Relaxed structures from a DFT study of Hf on Si's site at the Lomer edge dislocation in Si (Fd-3m)

They can include metastable forms and reference structures, such as a clean host or a free molecule. Learned potentials proposed many of the starting structures, and made any amorphous part.

The defect in the dipole's cell (HfSi559, charge +2), relaxed in r2SCAN:
560
Lattice="19.118 -19.3038 -1.9265 19.1181 19.3038 1.9234 0 0 15.3992" pbc="T T T"
Si 19.195 -17.246 -0.004
Si 21.21 -15.863 -0.004
Si 17.382 -15.84 -0.004
Si 15.888 -11.677 -0.006
Si 19.622 -11.736 -0.005
Si 23.465 -11.73 -0.004
Si 12.108 -11.569 -0.011
Si 25.446 -10.368 -0.003
Si 14.036 -10.299 -0.006
Si 17.779 -10.313 -0.005
Si 21.547 -10.342 -0.004
Si 8.269 -6.471 -0.003
Si 12.106 -6.478 -0.003
Si 15.824 -6.301 -0.003
Si 19.54 -6.174 -0.007
Si 23.405 -6.161 -0.003
Si 27.363 -6.04 -0.002
Si 31.286 -6.044 -0.001
Si 10.192 -5.234 -0.001
Si 6.49 -5.016 -0.001
Si 13.893 -5.022 -0.002
Si 17.584 -4.803 -0.003
Si 21.415 -4.784 -0.006
Si 25.303 -4.742 -0.001
Si 33.34 -4.737 -0.002
Si 29.329 -4.586 0.002
Si 9.005 -1.235 -0.001
Si 11.388 -1.238 0.001
Si 5.409 -0.759 -0.001
Si 14.989 -0.756 -0.002
Si 1.538 -0.703 -0.002
Si 18.886 -0.682 -0.015
Si 35.9 -0.663 -0.005
Si 22.787 -0.635 0.02
Si 26.778 -0.634 0.049
Si 31.957 -0.546 -0.003
Si 24.765 0.715 0.133
Si 18.846 -18.588 1.922
Si 17.576 -14.484 1.92
Si 21.391 -14.492 1.921
Si 19.526 -13.103 1.921
Si 23.392 -13.132 1.921
Si 15.824 -12.988 1.922
Si 10.174 -9.037 1.909
Si 14.041 -9.012 1.919
Si 17.783 -8.973 1.918
Si 21.55 -8.95 1.92
Si 25.45 -8.934 1.922
Si 29.315 -8.929 1.923
Si 12.11 -7.761 1.917
Si 8.261 -7.745 1.923
Si 15.889 -7.618 1.921
Si 23.471 -7.567 1.921
Si 19.631 -7.548 1.918
Si 27.379 -7.487 1.923
Si 10.193 -3.99 1.924
Si 6.586 -3.715 1.924
Si 13.8 -3.721 1.924
Si 17.397 -3.439 1.916
Si 21.235 -3.41 1.916
Si 25.198 -3.349 1.928
Si 33.469 -3.339 1.922
Si 29.352 -3.145 1.941
Si 8.508 -2.471 1.923
Si 11.882 -2.472 1.925
Si 4.987 -2.091 1.924
Si 15.403 -2.092 1.924
Si 19.22 -2.028 1.918
Si 23.1 -2.004 1.941
Si 35.57 -2.015 1.921
Si 31.576 -1.895 1.925
Si 7.936 1.9 1.924
Si 12.448 1.899 1.925
Si 3.935 2.026 1.923
Si 16.452 2.026 1.926
Si 20.317 2.071 1.932
Si 34.516 2.1 1.919
Si 27.617 2.463 1.917
Si 30.998 2.479 1.92
Si 10.19 3.114 1.923
Si 6.04 3.347 1.923
Si 14.343 3.346 1.925
Si 18.292 3.446 1.926
Si 22.132 3.474 1.922
Si 25.703 3.722 1.914
Si 32.919 3.725 1.92
Si 29.303 3.986 1.917
Si 8.255 7.484 1.923
Si 12.128 7.485 1.925
Si 16.033 7.577 1.927
Si 23.61 7.625 1.923
Si 27.339 7.692 1.887
Si 10.192 8.926 1.924
Si 14.053 8.936 1.925
Si 17.933 8.987 1.937
Si 21.722 8.992 1.925
Si 25.455 9.011 1.922
Si 29.279 8.975 1.905
Si 23.681 13 1.922
Si 16.112 13.143 1.925
Si 19.977 13.117 1.924
Si 18.112 14.504 1.923
Si 21.928 14.495 1.923
Si 27.13 -1.951 1.967
Si 24.117 2.084 1.964
Si 19.85 7.607 1.951
Si 19.197 -17.246 3.846
Si 21.212 -15.862 3.846
Si 17.386 -15.839 3.846
Si 15.894 -11.673 3.846
Si 19.625 -11.735 3.846
Si 23.466 -11.73 3.846
Si 12.12 -11.56 3.848
Si 25.448 -10.369 3.846
Si 14.046 -10.291 3.849
Si 17.784 -10.308 3.846
Si 21.548 -10.341 3.846
Si 8.272 -6.472 3.849
Si 12.1 -6.489 3.848
Si 15.823 -6.302 3.844
Si 19.535 -6.179 3.841
Si 23.401 -6.167 3.848
Si 27.36 -6.043 3.849
Si 10.193 -5.235 3.85
Si 6.492 -5.017 3.849
Si 13.887 -5.029 3.848
Si 17.583 -4.801 3.843
Si 21.409 -4.794 3.843
Si 33.337 -4.733 3.848
Si 9.001 -1.238 3.849
Si 5.41 -0.759 3.849
Si 14.972 -0.762 3.849
Si 1.54 -0.703 3.848
Si 18.849 -0.7 3.849
Si 35.904 -0.663 3.845
Si 31.964 -0.544 3.848
Si 12.841 0.549 3.85
Si 7.543 0.551 3.848
Si 3.601 0.674 3.848
Si 34.095 0.769 3.846
Si 28.129 1.244 3.847
Si 30.508 1.246 3.846
Si 10.192 4.574 3.848
Si 6.167 4.744 3.848
Si 14.217 4.743 3.85
Si 25.604 5.016 3.845
Si 33.015 5.026 3.844
Si 29.305 5.231 3.843
Si 8.229 6.037 3.848
Si 12.154 6.036 3.849
Si 16.108 6.171 3.849
Si 23.687 6.316 3.849
Si 27.386 6.468 3.844
Si 31.227 6.47 3.844
Si 21.724 10.328 3.849
Si 25.454 10.295 3.846
Si 14.06 10.369 3.85
Si 19.878 11.75 3.849
Si 23.614 11.688 3.847
Si 18.295 15.875 3.847
Si 22.12 15.851 3.847
Si 20.309 17.258 3.846
Si 31.288 -6.049 3.853
Si 25.297 -4.748 3.852
Si 29.333 -4.596 3.858
Si 11.382 -1.24 3.851
Si 22.73 -0.655 3.861
Si 26.686 -0.556 3.853
Si 16.785 0.671 3.851
Si 20.667 0.717 3.852
Si 24.547 0.762 3.875
Si 18.111 4.814 3.852
Si 21.927 4.826 3.851
Si 19.973 6.206 3.851
Si 17.947 10.368 3.858
Si 16.031 11.748 3.853
Si 12.135 11.815 3.85
Si 18.846 -18.588 5.771
Si 17.576 -14.483 5.772
Si 21.391 -14.492 5.771
Si 19.527 -13.103 5.772
Si 23.392 -13.132 5.772
Si 15.824 -12.987 5.772
Si 10.175 -9.036 5.788
Si 14.044 -9.009 5.776
Si 17.784 -8.97 5.772
Si 21.549 -8.951 5.772
Si 25.45 -8.937 5.772
Si 29.316 -8.932 5.771
Si 12.111 -7.759 5.782
Si 8.261 -7.745 5.776
Si 15.892 -7.613 5.775
Si 23.471 -7.571 5.772
Si 19.633 -7.545 5.772
Si 27.378 -7.49 5.772
Si 10.191 -3.99 5.775
Si 6.584 -3.716 5.775
Si 13.795 -3.725 5.773
Si 17.385 -3.45 5.772
Si 21.217 -3.431 5.772
Si 25.176 -3.346 5.772
Si 33.466 -3.338 5.772
Si 29.329 -3.122 5.772
Si 8.505 -2.472 5.774
Si 11.879 -2.473 5.776
Si 4.986 -2.091 5.773
Si 15.395 -2.096 5.774
Si 19.204 -2.045 5.774
Si 23.069 -2.028 5.773
Si 35.569 -2.015 5.77
Si 27.076 -1.904 5.773
Si 31.572 -1.893 5.772
Si 7.936 1.9 5.773
Si 12.446 1.898 5.774
Si 3.936 2.026 5.773
Si 16.448 2.025 5.774
Si 20.31 2.062 5.773
Si 24.106 2.1 5.774
Si 34.52 2.102 5.77
Si 27.624 2.472 5.772
Si 31.003 2.48 5.771
Si 10.19 3.114 5.774
Si 6.04 3.348 5.773
Si 14.341 3.345 5.775
Si 18.292 3.44 5.775
Si 22.124 3.469 5.775
Si 25.707 3.721 5.774
Si 32.923 3.727 5.77
Si 29.311 3.992 5.772
Si 8.257 7.483 5.773
Si 12.131 7.483 5.773
Si 16.038 7.573 5.773
Si 19.877 7.572 5.774
Si 23.611 7.627 5.774
Si 27.372 7.74 5.773
Si 10.194 8.924 5.773
Si 14.058 8.933 5.772
Si 17.952 8.966 5.774
Si 21.724 8.991 5.774
Si 25.457 9.014 5.773
Si 29.306 9.007 5.773
Si 23.683 13 5.773
Si 19.978 13.118 5.773
Si 16.109 13.15 5.773
Si 18.113 14.505 5.772
Si 21.929 14.496 5.772
Si 19.195 -17.246 7.697
Si 21.21 -15.863 7.696
Si 17.383 -15.84 7.696
Si 15.889 -11.674 7.698
Si 19.622 -11.735 7.697
Si 23.464 -11.73 7.697
Si 12.109 -11.567 7.706
Si 25.446 -10.369 7.698
Si 14.038 -10.296 7.702
Si 17.78 -10.309 7.698
Si 21.546 -10.342 7.698
Si 8.269 -6.471 7.702
Si 12.106 -6.477 7.703
Si 15.825 -6.299 7.701
Si 19.536 -6.178 7.702
Si 23.402 -6.167 7.696
Si 27.361 -6.043 7.695
Si 31.289 -6.05 7.69
Si 10.191 -5.234 7.701
Si 6.49 -5.016 7.7
Si 13.893 -5.021 7.702
Si 17.585 -4.799 7.703
Si 21.41 -4.794 7.701
Si 25.298 -4.748 7.693
Si 33.34 -4.738 7.695
Si 29.333 -4.596 7.685
Si 9.001 -1.238 7.699
Si 11.382 -1.24 7.7
Si 5.41 -0.759 7.698
Si 14.972 -0.762 7.698
Si 1.54 -0.704 7.698
Si 18.85 -0.7 7.698
Si 22.729 -0.655 7.685
Si 35.904 -0.663 7.695
Si 26.686 -0.556 7.692
Si 31.964 -0.543 7.695
Si 12.841 0.549 7.7
Si 7.543 0.551 7.698
Si 3.601 0.674 7.698
Si 16.785 0.671 7.699
Si 20.667 0.717 7.696
Si 24.546 0.762 7.673
Si 34.095 0.769 7.695
Si 28.129 1.244 7.697
Si 30.508 1.247 7.697
Si 10.192 4.574 7.699
Si 6.166 4.744 7.698
Si 14.217 4.743 7.699
Si 18.11 4.814 7.697
Si 21.927 4.825 7.698
Si 25.603 5.015 7.702
Si 33.016 5.027 7.696
Si 29.305 5.231 7.7
Si 8.229 6.037 7.698
Si 12.154 6.036 7.699
Si 16.108 6.172 7.699
Si 19.973 6.206 7.698
Si 23.687 6.316 7.7
Si 27.386 6.468 7.701
Si 31.227 6.47 7.699
Si 21.724 10.328 7.698
Si 25.454 10.295 7.699
Si 14.064 10.364 7.697
Si 17.947 10.368 7.689
Si 16.031 11.747 7.693
Si 23.614 11.688 7.698
Si 12.14 11.806 7.698
Si 19.879 11.75 7.697
Si 18.294 15.875 7.697
Si 22.12 15.851 7.697
Si 20.308 17.258 7.696
Si 18.842 -18.589 9.621
Si 17.568 -14.484 9.622
Si 21.387 -14.492 9.621
Si 19.521 -13.104 9.622
Si 23.389 -13.132 9.622
Si 15.814 -12.989 9.622
Si 10.176 -9.029 9.629
Si 14.043 -9.009 9.624
Si 17.783 -8.972 9.624
Si 21.55 -8.95 9.623
Si 25.45 -8.934 9.622
Si 29.315 -8.93 9.621
Si 12.113 -7.756 9.627
Si 8.256 -7.747 9.626
Si 15.891 -7.616 9.625
Si 23.471 -7.566 9.623
Si 19.632 -7.548 9.626
Si 27.379 -7.487 9.621
Si 10.193 -3.988 9.625
Si 6.585 -3.714 9.625
Si 13.802 -3.717 9.626
Si 17.398 -3.438 9.629
Si 21.236 -3.411 9.628
Si 25.198 -3.349 9.616
Si 33.47 -3.341 9.62
Si 29.353 -3.146 9.602
Si 8.507 -2.47 9.625
Si 11.882 -2.471 9.626
Si 4.986 -2.091 9.623
Si 15.405 -2.089 9.626
Si 19.221 -2.028 9.63
Si 23.099 -2.003 9.606
Si 27.131 -1.951 9.578
Si 35.57 -2.016 9.62
Si 31.577 -1.897 9.617
Si 7.936 1.9 9.623
Si 12.448 1.899 9.624
Si 3.935 2.026 9.623
Si 16.452 2.025 9.623
Si 20.316 2.072 9.614
Si 24.117 2.083 9.585
Si 34.516 2.1 9.62
Si 27.617 2.463 9.627
Si 30.999 2.48 9.622
Si 10.19 3.114 9.624
Si 6.04 3.348 9.623
Si 14.343 3.347 9.625
Si 18.292 3.446 9.623
Si 22.133 3.473 9.628
Si 25.703 3.722 9.634
Si 32.919 3.726 9.621
Si 29.303 3.986 9.627
Si 8.255 7.483 9.624
Si 12.128 7.484 9.623
Si 16.034 7.575 9.622
Si 19.85 7.607 9.597
Si 23.61 7.625 9.625
Si 10.192 8.925 9.623
Si 14.055 8.933 9.623
Si 17.934 8.987 9.611
Si 21.722 8.992 9.623
Si 25.455 9.011 9.625
Si 29.279 8.976 9.64
Si 23.681 13 9.624
Si 16.113 13.143 9.621
Si 19.977 13.117 9.622
Si 18.112 14.504 9.622
Si 21.928 14.495 9.622
Si 27.34 7.692 9.658
Si 24.765 0.713 11.417
Si 19.184 -17.245 11.546
Si 21.203 -15.863 11.546
Si 17.367 -15.841 11.546
Si 15.889 -11.676 11.546
Si 19.623 -11.736 11.546
Si 23.465 -11.73 11.546
Si 12.112 -11.564 11.547
Si 25.446 -10.368 11.547
Si 14.04 -10.296 11.548
Si 17.78 -10.312 11.547
Si 21.547 -10.342 11.547
Si 8.269 -6.47 11.549
Si 12.105 -6.477 11.549
Si 15.824 -6.301 11.549
Si 23.406 -6.161 11.547
Si 27.363 -6.04 11.546
Si 31.286 -6.044 11.545
Si 10.191 -5.233 11.55
Si 6.489 -5.016 11.55
Si 13.893 -5.021 11.55
Si 17.585 -4.802 11.549
Si 25.303 -4.742 11.545
Si 33.339 -4.737 11.546
Si 29.33 -4.586 11.542
Si 9.005 -1.235 11.549
Si 5.409 -0.759 11.548
Si 1.538 -0.703 11.548
Si 35.9 -0.663 11.545
Si 22.784 -0.632 11.525
Si 26.778 -0.634 11.495
Si 31.957 -0.547 11.544
Si 7.542 0.552 11.548
Si 3.599 0.674 11.548
Si 34.088 0.766 11.544
Si 30.504 1.247 11.547
Si 10.189 4.574 11.549
Si 6.164 4.744 11.548
Si 14.21 4.745 11.548
Si 18.101 4.825 11.54
Si 21.851 4.907 11.493
Si 33.002 5.026 11.546
Si 8.226 6.037 11.549
Si 12.149 6.038 11.548
Si 19.924 6.264 11.516
Si 23.686 6.304 11.545
Si 21.72 10.327 11.548
Si 14.06 10.369 11.547
Si 17.95 10.362 11.546
Si 16.033 11.744 11.547
Si 23.61 11.687 11.548
Si 12.135 11.816 11.546
Si 19.877 11.75 11.547
Si 18.294 15.874 11.547
Si 22.12 15.851 11.547
Si 20.308 17.258 11.546
Si 19.54 -6.173 11.551
Si 21.415 -4.784 11.551
Si 11.387 -1.237 11.55
Si 14.989 -0.755 11.55
Si 18.885 -0.682 11.562
Si 12.85 0.552 11.55
Si 16.806 0.683 11.553
Si 20.708 0.758 11.553
Si 28.129 1.235 11.556
Si 25.521 4.878 11.645
Si 29.274 5.217 11.561
Si 16.097 6.176 11.551
Si 27.308 6.381 11.58
Si 31.202 6.457 11.553
Si 25.449 10.292 11.551
Si 18.842 -18.589 13.471
Si 17.568 -14.485 13.47
Si 21.387 -14.493 13.47
Si 19.521 -13.105 13.47
Si 23.389 -13.133 13.471
Si 15.813 -12.991 13.47
Si 10.176 -9.03 13.469
Si 14.043 -9.01 13.471
Si 17.783 -8.973 13.471
Si 21.552 -8.949 13.471
Si 25.451 -8.933 13.472
Si 29.315 -8.929 13.472
Si 12.113 -7.756 13.472
Si 8.256 -7.747 13.473
Si 15.891 -7.617 13.473
Si 23.473 -7.565 13.472
Si 19.632 -7.549 13.472
Si 27.38 -7.486 13.472
Si 10.194 -3.988 13.474
Si 6.586 -3.714 13.474
Si 13.801 -3.718 13.473
Si 17.393 -3.444 13.472
Si 21.236 -3.399 13.472
Si 25.199 -3.343 13.471
Si 33.468 -3.341 13.471
Si 29.343 -3.135 13.472
Si 8.508 -2.469 13.473
Si 11.882 -2.471 13.475
Si 4.987 -2.091 13.473
Si 15.405 -2.091 13.474
Si 19.217 -2.037 13.474
Si 23.107 -1.987 13.472
Si 35.569 -2.016 13.47
Si 27.112 -1.926 13.472
Si 31.574 -1.896 13.471
Hf 23.39 1.457 13.474
Si 7.934 1.9 13.473
Si 12.45 1.9 13.475
Si 3.931 2.027 13.473
Si 16.46 2.034 13.475
Si 20.354 2.138 13.473
Si 34.492 2.103 13.469
Si 27.482 2.432 13.472
Si 30.952 2.494 13.47
Si 10.19 3.114 13.474
Si 6.037 3.348 13.473
Si 25.333 3.347 13.474
Si 14.344 3.352 13.475
Si 18.297 3.468 13.476
Si 22.079 3.729 13.474
Si 32.888 3.725 13.469
Si 29.201 3.947 13.471
Si 8.255 7.484 13.473
Si 12.128 7.484 13.473
Si 16.032 7.579 13.474
Si 19.861 7.589 13.474
Si 23.597 7.614 13.473
Si 27.348 7.704 13.472
Si 10.192 8.926 13.473
Si 14.052 8.938 13.473
Si 17.942 8.977 13.473
Si 21.72 8.991 13.474
Si 25.447 9.002 13.473
Si 29.285 8.984 13.473
Si 23.68 13 13.473
Si 16.112 13.143 13.472
Si 19.976 13.116 13.473
Si 18.112 14.504 13.472
Si 21.927 14.495 13.472
Si 25.521 4.879 15.302
Si 7.543 0.551 15.398
Si 12.85 0.551 15.399
Si 3.6 0.674 15.398
Si 16.806 0.683 15.397
Si 20.712 0.757 15.394
Si 34.088 0.766 15.395
Si 28.129 1.235 15.387
Si 30.504 1.247 15.394
Si 10.189 4.575 15.398
Si 6.164 4.744 15.397
Si 14.21 4.746 15.4
Si 18.1 4.826 15.409
Si 33.001 5.025 15.392
Si 29.273 5.216 15.381
Si 8.226 6.038 15.398
Si 12.149 6.038 15.399
Si 16.096 6.177 15.398
Si 19.924 6.263 15.432
Si 23.685 6.304 15.403
Si 27.308 6.381 15.365
Si 31.202 6.456 15.388
Si 21.72 10.327 15.399
Si 25.448 10.292 15.394
Si 14.059 10.37 15.399
Si 17.949 10.362 15.401
Si 16.033 11.744 15.398
Si 23.61 11.687 15.397
Si 12.135 11.817 15.398
Si 19.876 11.75 15.398
Si 18.294 15.874 15.397
Si 22.12 15.851 15.397
Si 20.308 17.258 15.396
Si 21.851 4.907 15.455
